Calculated properties

At the HSE06 level, F at an interstitial site next to an Al-on-Si substitution in 4H-CSi (P6₃mc) (4H polytype, charge -1, spin 1/2, on the hexagonal site of Si, about C1 symmetry, nucleus: C with 4 Si at 1.87 to 1.89 Å, 2.81 Å from the atom with the most spin) (remark: this charge is never the stable one) shows a smallest-magnitude principal value of the ¹³C hyperfine tensor of 17.9 MHz, a middle principal component of the carbon-13 HFC tensor (ordered by magnitude) of 18.2 MHz, a largest-magnitude principal value of the ¹³C hyperfine tensor of 36.4 MHz and a core polarisation term of the ¹³C isotropic HFCC of -6.21 MHz.

According to HSE06, a vacancy on the O sublattice next to a N-on-O substitution in C-type O₃Y₂ (q = +2, S = 1/2, approximately C1 symmetry) has a N↑ − N↓ summed over all N atoms of 0.87 electrons, a N↑ − N↓ summed over all O atoms of 0.09 electrons and a N↑ − N↓ summed over all Y atoms of 0.04 electrons.

At the PBEsol level, the band of the antisymmetric Si-C stretch of CH3 bonded to Si (mixed with the rock of CH3 bonded to Si; the higher in wavenumber of 2 such; one mode per cell) at the reacting site after the step SiMe3Cl → SiMe3* + Cl* on Si(100)-p(2×2) (clean, buckled dimers) (1.2 nm² per periodic cell) (remark: not checked against measurements; the product may have lower forms) shows an IR intensity per cell from the dynamic dipole normal to the surface of 0.0 km/mol.

At the r2SCAN + T-matrix and Boltzmann transport level, an Er-on-Ge substitution in zinc-blende Ge₀.₅Si₀.₅ (1×10²⁰ cm⁻³ of off-center erbium in the +1 charge state, ordered host model, no scattering by free electrons or holes) (remark: this method missed its lab check on dopants that give free carriers; the real, disordered material conducts heat much less well; sensitive to a small gap between the defect's levels) shows a reduction in lattice thermal conductivity at 300 K of 78 % and a thermal resistivity increment ΔW (300 K) of 28 m K/kW.